Computed values

- clean copper (111) surface, reaction SiH3(NSi2H6) → SiH3* + NSi2H6* at a full inhibitor layer of aniline (bound by aniline → C6H6N* + ½ H2; 5.4 per nm²), less one molecule per cell,, 1.48 nm² of surface per supercell: rev-vdW-DF2//r²SCAN+rVV10 (remark: not checked against measurements; includes a rearrangement of the surface; other bonds change too; the inhibitors move aside, over an unknown barrier) reaction energy (from the separated reactants to the adsorbed products) 0.35 eV
- amorphous HfO2 with 6.7 OH per 100 Å² of surface, reaction OH* + OctSH → C8H17S* + H2O (OctSH = 1-octanethiol), 2.39 nm² of surface per supercell: ωB97M-V//r²SCAN+rVV10 (remark: r2SCAN+rVV10 missed its lab check on barriers; a lower path may exist; one patch of a glass that a learned potential made) activation barrier (from the adsorbed state) 0.72 eV, transition-state energy (relative to the separated reactants) -0.93 eV
- clean TiN(100), MoO2Cl2 adsorbed on a full inhibitor layer of isopropanol (bound by iPrOH → C3H7O* + ½ H2; 5.0 per nm²), less one molecule per cell,, 1.78 nm² of surface per supercell: transition-state theory on rev-vdW-DF2//r²SCAN+rVV10 (remark: not checked against measurements; it binds more strongly between the inhibitors; with estimated vibrations) Arrhenius activation energy of molecular desorption (400 °C) 1.15 eV, log10 of the rate constant of molecular desorption in s⁻¹ (250 °C) 8.0, log10 of the rate constant of molecular desorption in s⁻¹ (400 °C) 10.5, log10 of the rate constant of molecular desorption in s⁻¹ (550 °C) 12.1
- clean tungsten (110) surface, TaCl5 adsorbed on a full inhibitor layer of butanethiol (bound by BuSH → C4H9S* + ½ H2; 6.1 per nm²), less one molecule per cell,, 1.48 nm² of surface per supercell: rev-vdW-DF2//r²SCAN+rVV10 (remark: not checked against measurements; it binds more strongly between the inhibitors; the adsorbed precursor is ionized, so this holds only at about one per cell; the reference layer relaxed to a lower form) molecular adsorption energy (negative if bound) -0.86 eV